Computed values

FeNi2Pt4 in Immm; EAM (force field); cell volume per atom: 13.1 A^3/atom
orthorhombic ordered Sc₀.₅In₀.₅N in Pmc2₁, No. 26; PET-OMAD-S (machine-learned potential); lowest Γ-point phonon frequency excluding acoustic modes (imaginary reported as negative): 77.34 cm⁻¹
rhombohedral GeMgO₆Y₂ in R3̄, No. 148, neutral V_Mg, calculated in a cell of 40 atoms; GGA-PBEsol; total spin magnetic moment of the cell: 2 μB; largest local magnetic moment (spin contribution): 0.162 μB
orthorhombic MgSiN2 in Pna21, Se substituting for N (site 2 of 2), 12.5% Se; r²SCAN+D4; total spin magnetic moment of the cell: 1 μB; largest local magnetic moment (spin contribution): 0.122 μB
Sc4Sn3 in I-43d, neutral Sc vacancy, 28-atom cell; TM (remark: doubtful: the average over energy may be far from the value at the Fermi level itself, and can even change the other way); average DOS within approximately ±0.4 eV of the Fermi level: 0.633 states/eV per atom
tetragonal NbSbSi in P4/nmm, No. 129, (101) surface plane, 13.3 Å thick; vdW-DF-C09; average DOS within approximately ±0.2 eV of the Fermi level: 0.592 states/eV per atom
orthorhombic AlIn₆Sb₇ in Imm2, No. 44; HSE; theoretical max. energy gap near EF: 0.499 eV; theoretical gap between the highest occupied and lowest unoccupied levels: 0.499 eV
trigonal Ba₃Nb₂O₉Sc in P3̄m1, No. 164, neutral Sc_Nb, 45 atoms per supercell, pure elements as reference; HSE (remark: doubtful: it includes the strain energy of another functional's geometry); formation enthalpy: -3.45 eV
Hf₂Te₈TiZr, neutral V_Hf in a sheet, calculated in a cell of 36 atoms; TM; average DOS within approximately ±0.4 eV of the Fermi level: 0.385 states/eV per atom
monoclinic InTa₅ in C2/m, No. 12, substitutional vanadium on the tantalum site (site 1 of 3), 1 out of 20; HSE; substitution energy E_sub: -0.03 eV
Hf4ZrTiN6 in P3, neutral Hf vacancy (site 1 of 2), 36-atom cell; r²SCAN+SOC; average DOS within approximately ±0.4 eV of the Fermi level: 0.267 states/eV per atom
monoclinic N₃NbSr₂ in C2/c, No. 15, (001) surface plane, 18.7 Å thick; r²SCAN+SOC; ionisation energy: 4.09 eV
Mo3InS3 in P63/m, (0001) surface, 11.1 Å film; r²SCAN (remark: doubtful: the cells may differ in a second way, such as a distortion that only some of them made, so their differences needn't come from the stated change); workfunction: 4.64 eV
BeZnTe2 in I-42d; TM (remark: doubtful: it includes the strain energy of another functional's geometry); E_f: -0.33 eV atom⁻¹
tetragonal GeRhZr₄ in I422, No. 97, (100) surface plane, 13.1 Å thick; GGA-PBEsol; average DOS within approximately ±0.2 eV of the Fermi level: 1.048 states/eV per atom
monoclinic Au₂In₇Sr₃ in C2/m, No. 12, (100) surface plane, 15.0 Å thick; r²SCAN; average distance from each atom to its closest neighbor: 3.002 Å; film thickness (nucleus to nucleus): 13.48 Å; minimum interatomic distance: 2.687 Å
RhAl3S6 in R-3, (11-20) surface, 9.0 Å film; GGA-PBEsol; surface energy per unit area: 0.76 J/m²
monoclinic ordered InAs₀.₄Sb₀.₆ in Cm, No. 8, (010) surface plane, 6.7 Å thick; HSE; theoretical lowest direct band-gap energy E_dir: 1.159 eV; vs experiment: bulk InAs0.4Sb0.6 (alloy, F-43m): optical gap = 0.1 eV (298 K, approximate composition of gap minimum; may be raised by Moss-Burstein shift, optical absorption)
tetragonal Ba₂Ir₃RhSn₄ in P4̄m2, No. 115, neutral V_Sn (site 3 of 3), calculated in a cell of 30 atoms; r²SCAN+SOC; average DOS within approximately ±0.4 eV of the Fermi level: 0.543 states/eV per atom
ZrCoZnIn in F-43m, neutral In-on-Zn antisite, 32-atom cell, from the pure elements; MACE-MPA-0 (machine-learned potential); formation enthalpy: 1.03 eV
triclinic BrCsGeI₂ in P1, No. 1, neutral I_Ge, 30 atoms per supercell, pure elements as reference; HSE (remark: doubtful: it includes the strain energy of another functional's geometry); formation enthalpy: 2.17 eV
zinc-blende CdSe, Sr_Cd, 1 out of 16; GGA-PBEsol; theoretical max. energy gap near EF: 0.619 eV; theoretical gap between the highest occupied and lowest unoccupied levels: 0.619 eV; vs experiment: undoped CdSe (zincblende, F-43m): band gap = 1.7 eV (300 K)
monoclinic Ge₃Si₃Ta₂W in C2, No. 5, (001) surface plane, 6.6 Å thick; r²SCAN+D3(BJ); workfunction: 4.12 eV
monoclinic O₂Zr, Ni_Zr, 1 out of 8; HSE; cell parameter a: 5.120 Å; b-axis lattice constant: 5.091 Å; c: 5.312 Å; average distance from the impurity site to the 7 nearest atoms: 2.081 Å; lattice volume change on a per-atom basis: -2.637 %
trigonal Ag₂Cr₂Se₆Ti in P3̄1m, No. 162, (101̄1) surface plane, 8.3 Å thick; HSE; magnetic moment per atom: 0.55 μB/atom
tetragonal CaGaSiZn₂ in I4̄m2, No. 119, (100) surface plane, 8.0 Å thick; r²SCAN; theoretical band gap Eg: 0.00 eV
hexagonal Mo₂N₄NbTi in P6̄m2, No. 187, (112̄0) surface plane, 4.3 Å thick; vdW-DF-cx (remark: doubtful: it includes the strain energy of another functional's geometry); surface energy per unit area: 3.17 J/m²
BiSbSeTe₂, neutral V_Sb (site 3 of 3) in a sheet, 30 atoms per supercell, pure elements as reference; GGA-PBEsol (remark: doubtful: the cell, or its vacuum, may be too small for this result); formation enthalpy: 1.89 eV
triclinic K₂Sb₂SeTe₃ in P1, No. 1, neutral Se_Te (site 2 of 3), 32 atoms per supercell, pure elements as reference; HSE (remark: doubtful: it includes the strain energy of another functional's geometry); formation enthalpy: -0.39 eV
trigonal Na₂O₃S in P3̄, No. 147, neutral Oᵢ, calculated in a cell of 36 atoms; sX-LDA; theoretical max. energy gap near EF: 6.265 eV; theoretical gap between the highest occupied and lowest unoccupied levels: 6.265 eV
orthorhombic NiPtSc₂Se₇ in Imma, No. 74; GGA-PBEsol; cell volume per atom: 20.7 A^3/atom
tetragonal CuSiY in P4/nmm, No. 129, neutral V_Si, 24 atoms per supercell, pure elements as reference; GGA-PBEsol; formation enthalpy: 2.92 eV